First-principles data

Task: estimate the optPBE-vdW result for MoRu2IrAl2 [I4mm] (remark: doubtful).
Answer: ΔE_mix vs. P4/mmm MoIr3Al2 and P4/mmm MoRu3Al2 -20.90 meV atom⁻¹